1. amorphous Ga-Zn oxide (Ga:Zn = 1:1), O atom (neighbours Ga at 1.87 Å (which has 4 O), Ga at 1.89 Å (4 O), Ga at 1.91 Å (3 O); 2.98 Å from the defect) at an O vacancy (charge 0; the missing O was bonded to 1 Ga and 2 Zn; nearest metals Ga at 1.4 Å, Zn at 1.5 Å, Zn at 1.8 Å, Ga at 3.3 Å and Ga at 3.4 Å): LAK with a full core hole on r²SCAN geometries (remark: such values missed their lab check; a learned potential made the glass) oxygen K-edge absorption threshold shift ΔE relative to the same atom in the absence of the defect -0.64 eV, O K-edge XANES centroid shift (same atom, with defect minus without) 0.03 eV
2. the reaction AlClI2* → AlClI* + I* on Al-terminated NiAl(100): RPBE//rev-vdW-DF2 (remark: no saddle, as the path falls straight to the products; the top lies below the separated reactants or products) E_a along the proposed path (from the adsorbed reactant) -0.01 eV, maximum energy along the proposed reaction path, relative to the gas-phase reactant -2.06 eV
3. alpha-quartz GeO2 (space group P3121), Y on Ge's site next to interstitial H, charge 0, C1 symmetry, local vibrational mode: the 3rd highest of 4, mostly of atoms other than the defect's H, in a phonon gap: HSE06 at r²SCAN's lattice (remark: its lab check passed, but had no case like this) harmonic wavenumber for a supercell of 72 lattice sites with single-k-point sampling 691 cm^-1
4. slab of Si(001) with an otherwise unterminated 2×1 surface, band of the bend of SiH bonded to two Si and Sn (the lower in wavenumber of 2 such; one mode per cell) at the reacting site before the step H* + H* → H2(g) (at the two atoms of one dimer (Si-H and Sn-H)), cell area 2.4 nm²: r²SCAN+rVV10 ν̃_harm 569 cm^-1, harmonic vibrational frequency upon H-to-D isotopic substitution 421 cm^-1
5. A-lanthana, Al substitutional on La neighboring a Ge substitutional on La, charge 0, spin 1/2, about C1 symmetry, nucleus: O with 5 La at 2.46 to 2.87 Å, 2.96 Å from the atom with the most spin: DFT-HSE06 (remark: this charge is never the stable one) ¹⁷O hyperfine coupling (A_xx + A_yy + A_zz)/3 -18.7 MHz, ¹⁷O anisotropic HFCC A_aniso (A∥ = A_iso + 2A_aniso) -7.47 MHz, ¹⁷O quadrupolar coupling constant C_Q 0.89 MHz, EFG asymmetry (V_xx − V_yy)/V_zz 0.39, integrated spin magnetization in the atom's Voronoi volume 0.053 electrons, s-projected spin magnetization within the atom's PAW sphere 0.003 electrons
6. SiH3N(CH3)2* ⟶ SiH2N(CH3)2* + H* on a 7.6 nm⁻² Si-precovered, Si-terminated IrSi(011) surface (b < a < c), surface cell area 1.57 nm²: harmonic transition-state theory on r²SCAN+rVV10//rev-vdW-DF2 (remark: the same calculation in rev-vdW-DF2 missed its lab check on clean surfaces' barriers; may be too fast, as any rise to the separated fragments isn't counted) log10 of the rate constant of the forward reaction in s⁻¹ at 200 °C 10.2, log10 of the rate constant of the forward reaction in s⁻¹ at 300 °C 10.5, log10 of the rate constant of the forward reaction in s⁻¹ at 400 °C 10.7, log10 of the reactive uptake coefficient per gas-surface collision at T = 300 °C 0.0
7. alpha-quartz SiO2 (space group P3221), C on Si's site next to F on O's site, net spin 0 μB at charge +1 and 1 μB at charge 0, in a metastable form at charge 0: HSE06 + one-dimensional multiphonon theory (remark: such values missed their lab check badly, and real capture can be far faster) hole capture cross-section σ_p at 300 K via direct multiphonon emission, defect charge q = 0 before capture 4.1e-23 cm², hole capture cross-section σ_p at 150 K via direct multiphonon emission, defect charge q = 0 before capture 1.6e-23 cm², hole capture cross-section σ_p at 450 K via direct multiphonon emission, defect charge q = 0 before capture 2e-22 cm², C_p (300 K, direct multiphonon capture, defect charge q = 0 before capture) 2.3e-16 cm³/s, activation energy of the hole capture cross section near 300 K for charge state 0 0.07 eV
8. hydroxyl-covered (0001) face of alpha-Al2O3 with 15.3 bridged OH groups/nm², band of the symmetric C-H stretch of CH3 bonded to C (one mode per cell) at the reacting site after the step O-H* + Si(nPr)Cl3 → O-Si(nPr)Cl2* + HCl, cell area 1.4 nm²: rev-vdW-DF2 (remark: not checked against measurements; the product may have lower forms) IR intensity per cell from the dynamic dipole normal to the surface 1.8 km/mol
9. amorphous ternary oxide containing gallium and zinc in a mole ratio of 5 to 1, O atom (bonded to 3 Ga; 1.94 Å from the defect) at an O vacancy with one H 2.9 Å away (charge -1; as H on metal; the missing O was bonded to 3 Ga; the metals nearest to the vacant site are Ga at 1.6 Å, Ga at 1.6 Å, Ga at 2.1 Å, Ga at 3.4 Å and Ga at 3.4 Å): HSE06 on r²SCAN geometries (remark: such values missed their lab check; a learned potential made the glass; metals trap two of the electrons) ¹⁷O QCC (C_Q) 4.10 MHz
10. wurtzite AlN (space group P63mc), B on Al's site next to a vacancy of N, charge +3, Cs symmetry, local vibrational mode: the 2nd highest of 2: DFT-r2SCAN (remark: may lie within the host's longitudinal optical band) change in harmonic wavenumber when the defect's boron-11 atom is replaced by boron-10 26.4 cm^-1
11. wurtzite CdSe (space group P63mc), Ir on Cd's site, with the pure elements as reservoirs: rev-vdW-DF2 with HSE06 band edges (remark: not checked against measurements) ΔH_f (E_F = E_VBM + E_g/2) 3.39 eV, q minimizing the formation energy E_f(q) at E_F = E_g/2 above the VBM 1 e
12. zinc(II) oxide (ZnO), Ga substitutional on Zn neighboring a N substitutional on O, charge 0, Cs symmetry, local vibrational mode: the highest of 4, mainly a stretch of Ga-N: DFT-r2SCAN kinetic energy distribution (KED) fraction for the N atom in the defect 0.88, fraction of the mode's kinetic energy on a Ga atom 1.85 Å from the defect's N atom 0.08, inclination to the c axis of the motion of the nitrogen atom in the defect 73 deg
13. isolated (0001)-oriented La2O3 film with 6 cation layers, taken from the hexagonal P-3m1 structure, hkl for a, b, c = 3.9, 3.9, 6.1 Å, (2×2) lateral supercell, no adsorbates, 2 Sr_La and 1 V_O in each 53 Å² surface cell, dopants mid-film: r²SCAN+rVV10 (remark: not checked against measurements) solution energy (taking up rock-salt SrO and giving off hexagonal La2O3) 0.697 eV per Sr, absolute change on doping in the vacuum-level difference between the two faces 0.22 eV
14. monoclinic HfO2 (P21/c) alloyed with La and P at 6.25% and 6.25% of the metal sites, respectively, stress-free, Hf28La2P2O64 SQS supercell, one configuration: DFT (LDA) mean static k value at fixed strain 17.9, lowest principal static dielectric constant at constant strain 15.3, second-largest principal static permittivity at constant strain 17.4, highest principal static k value at fixed strain 20.9
15. gas-phase reaction WCl5(C4H8O) → WCl5 + C4H8O, thf: tetrahydrofuran: B2GP-PLYP-D3(BJ)//ωB97X-D3(BJ) (remark: not checked against measurements) bond dissociation energy (BDE) at 0 K 1.18 eV
16. H transfer from adsorbed CH3CH2I to the surface, leaving adsorbed CH3CHI, on Rh(111) already bearing 1.9 MeCp ligands per square nanometer, surface cell area 1.57 nm²: RPBE//rev-vdW-DF2 (remark: only an estimate, as no saddle converged; the clean surface's cell may differ in width; the clean surface's value is doubtful; further bonds break past the saddle; the top lies below the separated reactants or products) transition-state energy relative to that on the clean surface, both referenced to the gas phase 0.53 eV
17. Pca2_1 ZrO2 (101) slab in vacuum (8 cation layers), polar axis ∥ c, 3 O removed and 3 NH put in instead at each surface of a 37 Å² cell: r²SCAN on r²SCAN+rVV10 geometries (remark: not checked against measurements; includes the effect of the field from its faces' net charge; the bare film is only metastable; it may have no barrier to the lower form; only metastable) ΔE per O → NH substitution vs. the bare slab (NH3 in, H2O out, negative if favorable) 0.980 eV
18. monoclinic hafnia, Ba substitutional on Hf neighboring a F substitutional on O, most favourable atomic arrangement for each defect charge: DFT-HSE06 (remark: its two charges lie on unlike sites or axes; not checked against measurements) (-1/-3) charge transition level above the VBM at -1.5% hydrostatic volume change 5.662 eV, (-1/-3) charge transition level above the VBM at +1.5% hydrostatic volume change 5.635 eV, CTL (-1/-3) referenced to the valence band edge at -1% strain, uniaxial loading along [100] 5.635 eV, CTL (-1/-3) referenced to the valence band edge at +1% strain, uniaxial loading along [100] 5.627 eV
19. a-InGaZnO (In:Ga:Zn = 3:1:1), In atom (bonded to 6 O at 2.08 to 2.44 Å), defect-free, melt-quenched sample 8: r²SCAN with semicore states (remark: such values missed their lab check, which had only other elements; a learned potential made the glass) ¹¹⁵In quadrupole coupling C_Q (eQV_zz/h) -158 MHz
20. Ge(100)-(2×1), with one H on each dimer atom, N atom (in C8H24N4Ta; bonded to 2 C and Ta; N-C 1.45 Å, N-Ta 1.97 Å; one of 3 alike) of the adsorbed product of the step Ge-H* + Ta(NMe2)5 → Ge-Ta(NMe2)4* + HNMe2, coverage 0.78 per nm²: r²SCAN on r²SCAN+rVV10 geometries (remark: the product may have lower forms) net Bader charge of the nitrogen atom in the ground state -1.29 e, final-state partial charge on N from Bader analysis, including the charge of the core hole -1.20 e, adsorbate's uptake of Bader electrons in response to core ionisation (overstates the charge transfer) 0.18, max–min spread in initial-state N 1s chemical shifts among like atoms 0.22 eV
21. GaAs(110), with one OH on each top Ga and one H on each top As, etch step *Ga + *AsH + HCl(g) + H2O(g) → *Ga-Cl + *AsH-H + H2O(g) (HCl splitting its H-Cl bond over Ga and AsH, with H2O as the proton's relay), 1.35 nm² cell: ωB97M-V//r²SCAN+rVV10 (remark: not checked against measurements; other bonds change too; the surface is metastable, as it has a lower form) lowest reaction energy found among the sites, separated reactants to separated products -0.17 eV
22. a-InGaZnO (In:Ga:Zn = 1:1:4), In atom (bonded to 5 O at 2.08 to 2.28 Å), defect-free, melt-quenched sample 6: LAK on r²SCAN geometries (remark: such values missed their lab check, which had only other elements; a learned potential made the glass) ¹¹⁵In quadrupole coupling C_Q (eQV_zz/h) 177 MHz
23. the aqueous cleavage of the Si-Ge bond of Si(OH)2-Ge on an edge of a ten-atom cage cut from silicon and capped with H, as on a (100) face, with Si elsewhere (a cluster model of SiGe) by HF, 3 further explicit waters, etchant at 1 mol/L, associative path: PBE0-D3(BJ)/SMD//B3LYP-D4 (remark: this method missed its lab check) Gibbs free energy of the reactant complex relative to the separated reactants at 25 °C 13.2 kJ mol⁻¹, G_rel of the Si–F bond-forming, H-transfer transition state TS1 (25 °C, zero at separated reactants) 53.4 kJ mol⁻¹, G(first intermediate, adduct) − G(separated reactants) at 25 °C 45.4 kJ mol⁻¹, relative Gibbs energy ΔG of INT2 (bond cleaved, incoming group bound to the central atom, 25 °C, separated reactants as zero) 30.0 kJ mol⁻¹, ΔG‡ of TS3 (step with 2 H transfers) with respect to the separated reactants at 25 °C 36.5 kJ mol⁻¹, relative free energy of the product complex (PC) at 25 °C, with the sum of the isolated reactants set to zero -57.3 kJ mol⁻¹
24. β-ZrF4(100), reaction Zr(CH3COO)4* → Zr vacancy + Zr(CH3COO)4(g) at a top Zr atom (originally bonded to 6 F), 1.54 nm² cell: RPBE//r²SCAN+rVV10 (remark: not checked against measurements; a state may be metastable) E_des of the etch product -0.76 eV